Computed values

r2SCAN shifted to the HSE06 gap gives (NH4)2In2B2P4O16(OH)2 in P-1 a real part of the refractive index at 589 nm with the electric field 39° off the b axis of 1.59, a refractive index (589 nm, 29° from c) of 1.60 and a real part of the refractive index at 589 nm with the electric field 45° off the a axis of 1.61.
r²SCAN predicts that intermetallic Pt3CuAl in Cmcm, orthorhombic has an Al quadrupolar coupling constant C_Q (absolute value) of 2.86 MHz and a highest Al NQR frequency of 0.858 MHz.